Computed values

According to r²SCAN-L, CuCdAlS3 [#8] has an electron effective mass of 0.20 electron masses.

At the LDA level, NaBrF2 [#194] shows an electron effective mass of 0.78 electron masses.

At the MS-PBEl level, Cu2AgAl3O6 [C2/m] shows an electron effective mass of 0.64 electron masses.

According to GGA-PBEsol, Ba3OS2 [#164] has an electron effective mass of 0.45 electron masses.

According to GGA-PBEsol, La4SeS3Po2 [#8] has an electron effective mass of 0.58 electron masses.

At the r²SCAN level, Li2CuVS3Se [#8] shows an electron effective mass of 2.09 electron masses.

According to HSE, Ge3N2O3 [Cmcm] has an electron effective mass of 0.25 electron masses.

At the HSE level, CsNaCdS2 [I-4m2] shows an electron effective mass of 0.27 electron masses.

At the GGA-PBEsol level, Mg4Cd3O7 [#139] shows an electron effective mass of 0.29 electron masses.

According to LDA, NaCaTeI [#160] has an electron effective mass of 0.24 electron masses.

At the r²SCAN level, Na2BaSnBr6 [#146] (remark: doubtful: two programs disagree under PBEsol) shows an electron effective mass of 1.37 electron masses.

At the r²SCAN+D3(BJ) level, ordered BBr0.5I2.5 [#6] shows an electron effective mass of 2.20 electron masses.